DFT results

GGA-PBE run on ordered In₀.₈Ga₀.₂As (Imm2, #44), (100) face, 4.3 Å slab finished: surface energy = 0.37 J/m²
SCAN run on ordered Ga₀.₄Al₀.₆P₀.₄As₀.₆ (Cm, #8), (010) face, 5.9 Å slab (remark: doubtful: it includes the strain energy of another functional's geometry) finished: surface energy = 0.93 J/m²
GGA-PBE run on polar orthorhombic zirconia, (100) face, 5.3 Å slab (remark: doubtful: it includes the strain energy of another functional's geometry) finished: surface energy = 1.02 J/m² [measured: ZrO2 (phase not stated): mean surface energy 0.6 J/m²]
MACE-MPA-0 (machine-learned potential) run on B20 rhodium germanide (P2₁3, #198), (001) face, 9.7 Å slab finished: surface energy = 1.17 J/m²
MEAM (force field) run on CoNiAl₂ intermetallic (P4/mmm, #123), (110) face, 11.9 Å slab finished: surface energy = 1.49 J/m²
EAM (force field) run on CoCu (P-6m2), (11-20) surface, 6.1 Å film finished: surface energy = 1.97 J/m²
GGA-PBE run on MgIn₅ intermetallic (P6̄2m, #189), (101̄0) face, 15.1 Å slab finished: surface energy = 0.35 J/m²
PET-OMat-S (machine-learned potential) run on CoPd intermetallic (Pmmn, #59), (100) face, 5.3 Å slab finished: surface energy = 1.77 J/m²